First-principles data

Sn2ZrSiO6 [R3]
functional: SCAN+rVV10
hole effective mass (harmonic mean over directions): 0.481 m_e

triclinic CuAgCdSnS2Se2 [P1]
functional: r2SCAN+D3(BJ)
remark: doubtful: the gap is so narrow that the bands may be inverted
hole effective mass (harmonic mean over directions): 0.151 m_e

trigonal strontium metaniobate [P-31m]
functional: r²SCAN
remark: doubtful
hole effective mass (harmonic mean over directions): 3.641 m_e

Na2HgTe2 [I4/mmm]
functional: GGA-PBEsol
remark: doubtful
hole effective mass (harmonic mean over directions): 0.727 m_e

orthorhombic magnesium selenate [Pmn21]
functional: GGA-PBEsol
hole effective mass (harmonic mean over directions): 2.415 m_e
arithmetic mean of the Voigt and Reuss shear moduli: 39.73 GPa
modulus of elasticity (Hill average): 100.0 GPa
ν (Hill average): 0.259
vL (polycrystal): 5.589 km/s

BiSbO4 [I41/a]
functional: r2SCAN+rVV10
hole effective mass (harmonic mean over directions): 1.430 m_e

SrGa2Se2Te2 [Cccm]
functional: r²SCAN
remark: doubtful: two programs disagree under PBEsol
hole effective mass (harmonic mean over directions): 0.615 m_e

cubic LiBC4As4 [P-43m]
functional: r2SCAN+D3(BJ)-ATM
hole effective mass (harmonic mean over directions): 2.186 m_e

ScInN2 [P4/nmm]
functional: M06-SX
remark: doubtful
hole effective mass (harmonic mean over directions): 0.471 m_e

orthorhombic ordered Ga0.8Al0.2Sb [Imm2]
functional: GGA-PBEsol
remark: doubtful: the gap is so narrow that the bands may be inverted
hole effective mass (harmonic mean over directions): 0.045 m_e

tetragonal LiYTe2 [I41/amd]
functional: r²SCAN
hole effective mass (harmonic mean over directions): 0.349 m_e

triclinic NaZnCdAlSe3S [P1]
functional: GGA-PBEsol
remark: doubtful
hole effective mass (harmonic mean over directions): 0.392 m_e